{"compound": "zincblende BP", "system": "N_i center, [defect] = 1×10²⁰ cm⁻³, q = -1, ignoring scattering from mobile carriers", "method": "HSE06 (partly with r²SCAN force constants) + T-matrix and Boltzmann transport", "remark": "the same calculation in r2SCAN missed its lab check on dopants that give free carriers; may not be converged in the phonon mesh; from a small supercell, whose images affect the defect strongly; rough, as an atom is too loosely held to be harmonic", "lattice thermal conductivity (LTC) at T = 200 K [W/mK]": 445, "lattice thermal conductivity (LTC) at T = 400 K [W/mK]": 209, "lattice thermal conductivity (LTC) at T = 600 K [W/mK]": 144}
{"compound": "rutile SnO2", "space_group": "P42/mnm, no. 136", "system": "Li_i center, defect charge +1, conc. 1E20 cm-3, w/o free-carrier scattering, directional avg.", "method": "PBEsol (partly with r²SCAN force constants) + T-matrix and Boltzmann transport", "remark": "the same calculation in r2SCAN missed its lab check on dopants that give free carriers; the defect's scattering is probably a little low", "lattice thermal conductivity (LTC) at T = 200 K [W/mK]": 51.0, "lattice thermal conductivity (LTC) at T = 400 K [W/mK]": 24.1, "lattice thermal conductivity (LTC) at T = 600 K [W/mK]": 15.6}
{"compound": "monoclinic Ga2O3", "system": "Br_O center, threefold-coordinated O site with two octahedral Ga neighbors, charge state +1, free-carrier scattering neglected, defect concentration 1×10²⁰ cm⁻³, directionally averaged", "method": "HSE06 (partly with r²SCAN force constants) + T-matrix and Boltzmann transport", "remark": "the same calculation in r2SCAN missed its lab check on dopants that give free carriers; the defect's scattering is probably a little low", "lattice thermal conductivity (LTC) at T = 200 K [W/mK]": 20.7, "lattice thermal conductivity (LTC) at T = 400 K [W/mK]": 10.2, "lattice thermal conductivity (LTC) at T = 600 K [W/mK]": 6.93}
{"compound": "ZnO", "system": "As_i center, defect charge +3, conc. 1E20 cm-3, w/o free-carrier scattering, directional avg.", "method": "r²SCAN + T-matrix and Boltzmann transport", "remark": "this method missed its lab check on dopants that give free carriers; the defect's scattering is probably a little low; its structure depends on the supercell's size", "lattice thermal conductivity (LTC) at T = 200 K [W/mK]": 27.3, "lattice thermal conductivity (LTC) at T = 400 K [W/mK]": 16.6, "lattice thermal conductivity (LTC) at T = 600 K [W/mK]": 12.0}
{"compound": "ZnInGaO4", "space_group": "R3m, no. 160", "system": "Ba_In center, ordered cell, q = -1, no phonon-electron scattering, n_def = 1e20 cm⁻³, isotropic average", "method": "r²SCAN + T-matrix and Boltzmann transport", "remark": "this method missed its lab check on dopants that give free carriers; the defect's scattering is probably a little low; the real, disordered material conducts heat much less well", "lattice thermal conductivity (LTC) at T = 200 K [W/mK]": 31.2, "lattice thermal conductivity (LTC) at T = 400 K [W/mK]": 14.4, "lattice thermal conductivity (LTC) at T = 600 K [W/mK]": 9.37}
{"compound": "beta-Si3N4", "system": "Se_N center, N site at Wyckoff 2c (3-fold axis), q = -1, without phonon–carrier scattering, defect density 1e20 cm⁻³, orientational average", "method": "PBEsol (partly with r²SCAN force constants) + T-matrix and Boltzmann transport", "remark": "the same calculation in r2SCAN missed its lab check on dopants that give free carriers; the defect's scattering is probably a little low; may not be converged in the phonon mesh; this method makes the pure crystal's conductivity far too high", "lattice thermal conductivity (LTC) at T = 200 K [W/mK]": 83.2, "lattice thermal conductivity (LTC) at T = 400 K [W/mK]": 49.6, "lattice thermal conductivity (LTC) at T = 600 K [W/mK]": 36.7}
{"compound": "bixbyite In2O3", "space_group": "Ia-3, no. 206", "system": "B_In center, boron relaxed away from the ideal C2 indium position, +2 charged defects at 1×10²⁰ per cm³, scattering by free carriers omitted", "method": "PBEsol (partly with r²SCAN force constants) + T-matrix and Boltzmann transport", "remark": "the same calculation in r2SCAN missed its lab check on dopants that give free carriers; the defect's scattering is probably a little low", "lattice thermal conductivity (LTC) at T = 200 K [W/mK]": 13.6, "lattice thermal conductivity (LTC) at T = 400 K [W/mK]": 7.21, "lattice thermal conductivity (LTC) at T = 600 K [W/mK]": 5.16}
{"compound": "GaP", "system": "As_i center, [defect] = 1×10²⁰ cm⁻³, q = -1, ignoring scattering from mobile carriers", "method": "PBEsol (partly with r²SCAN force constants) + T-matrix and Boltzmann transport", "remark": "the same calculation in r2SCAN missed its lab check on dopants that give free carriers; the defect's scattering is probably a little low; from a small supercell, whose images affect the defect strongly", "lattice thermal conductivity (LTC) at T = 200 K [W/mK]": 28.0, "lattice thermal conductivity (LTC) at T = 400 K [W/mK]": 17.1, "lattice thermal conductivity (LTC) at T = 600 K [W/mK]": 12.8}